When Cr₂O₃(011̄2) on trigonal SiO₂(101̄0) is calculated with r2SCAN+rVV10, the shortest distance across is 1.66 Å.
When TiAl(001) on GeS(100) is calculated with r2SCAN+rVV10 (remark: this method failed a lab check: work of separation), the work of separation is 3.50 J/m².
When ordered Zr₀.₆₂₅Ti₀.₃₇₅N (R3̄m, no. 166) is calculated with r2SCAN meta-GGA, the density is 6.63 g/cm³, the energy above competing phases is 63 meV/atom, the cohesive energy is 6.94 eV/atom and the states at Fermi level is 0.39 per eV per atom.
When Fm-3m LiF(100) on I-42m Cu2CdSnTe4(001) is calculated with r2SCAN+rVV10, the work of separation is 0.233 J/m², the shortest distance across is 2.72 Å and the interface dipole is -0.491 eV.
We ran r2SCAN+rVV10 with HSE06 band edges on SrTiO₃(100) with a Fe₄N(100) overlayer (remark: this method failed a lab check: a barrier's change between two metals on one substrate) and found that its electron barrier is 0.513 eV and its hole barrier is 2.82 eV.
We ran r2SCAN+rVV10 on Ho(0001) on IrO₂(110) and found that its work of separation is 6.05 J/m², its shortest distance across is 2.15 Å and its contact potential is -2.70 eV.
When I41/amd Sn(110) on R-3c AlF3(0001) is calculated with r2SCAN+rVV10 with HSE06 band edges (remark: this method failed a lab check: a barrier's change between two metals on one substrate), the electron barrier is 3.00 eV and the hole barrier is 7.74 eV.
We ran r2SCAN+rVV10 on P-6m2 TaN(10-10) on R-3m SrSn2As2(0001) and found that its work of separation is 0.499 J/m², its shortest distance across is 2.51 Å and its contact potential is 1.65 eV.